Simulation summary

one adsorbed Pb atom on an Hf(0001) substrate / transition-state theory on PBEsol (remark: the same calculation in r2SCAN+rVV10 missed its lab check on barriers) / Γ_hop per path in the easiest direction at 25 °C 6.5e+09 s⁻¹ / Γ_hop per path in the easiest direction at 100 °C 1.8e+10 s⁻¹
single adsorbed nickel atom on (111)-oriented platinum strained 1.5% in biaxial tension / transition-state theory on r²SCAN+rVV10 with PBEsol's prefactor (remark: not checked against measurements; the slab's magnetism may be an artefact) / Γ_hop per path in the easiest direction at 25 °C 2.6e+08 s⁻¹ / Γ_hop per path in the easiest direction at 100 °C 1.8e+09 s⁻¹ / Γ_hop per path in the easiest direction at 250 °C 1.6e+10 s⁻¹ / Γ_hop per path in the easiest direction at 400 °C 5.2e+10 s⁻¹
single Bi atom adsorbed on clean AlN(10-10) / transition-state theory on rev-vdW-DF2 with r²SCAN+rVV10's prefactor (remark: the same calculation in r2SCAN+rVV10 missed its lab check on barriers; assumes that the spin changes freely along the path) / Γ_hop per path in the easiest direction at 25 °C 9400 s⁻¹ / Γ_hop per path in the easiest direction at 100 °C 420000 s⁻¹ / Γ_hop per path in the easiest direction at 250 °C 3.2e+07 s⁻¹ / Γ_hop per path in the easiest direction at 400 °C 3.6e+08 s⁻¹
one adsorbed Re atom on an Ag(111) substrate / transition-state theory on PBEsol with r²SCAN+rVV10's prefactor (remark: the same calculation in r2SCAN+rVV10 missed its lab check on barriers; only a scale, as the barrier is under 3 kT) / Γ_hop per path in the easiest direction at 25 °C 1.7e+11 s⁻¹ / Γ_hop per path in the easiest direction at 100 °C 2.4e+11 s⁻¹ / Γ_hop per path in the easiest direction at 250 °C 3.7e+11 s⁻¹ / Γ_hop per path in the easiest direction at 400 °C 4.7e+11 s⁻¹